Computed values

Task: estimate the r2SCAN+rVV10 result for Sb2Te3 (R-3m) (tetradymite structure, in shear on (0001) along [2-1-10], other stresses relaxed).
Answer: volume strain ε$_{V}$ under 5.7% applied shear strain 0.9 %, volume strain ε$_{V}$ under 6.1% applied shear strain 1.1 % and volume strain ε$_{V}$ under 7% applied shear strain 1.5 %